Calculated properties

- a-SiO2 with a surface OH coverage of 4.1 per nm², GaCl3 adsorbed, A = 1.45 nm² per cell: transition-state theory on r2SCAN+rVV10 (remark: not checked against measurements; one patch of a glass that a learned potential made; the slab has a lower form) Arrhenius activation energy of molecular desorption (250 °C) 1.29 eV, log10 of the prefactor of molecular desorption in s⁻¹ (250 °C) 16.9, log10 of the rate constant of molecular desorption in s⁻¹ (150 °C) 1.5, log10 of the rate constant of molecular desorption in s⁻¹ (250 °C) 4.5, log10 of the rate constant of molecular desorption in s⁻¹ (350 °C) 6.5, log10 of the rate constant of molecular desorption in s⁻¹ (450 °C) 7.9
- oxygen vacancy (V_O) in amorphous gallium zinc oxide with Ga:Zn = 1:2, independent structural model 7 with 156 atoms: HSE06 (remark: a learned potential made the glass; not checked against measurements; corrected for the glass's own relaxation) long-range migration barrier from the deepest site (charge +2) 1.62 eV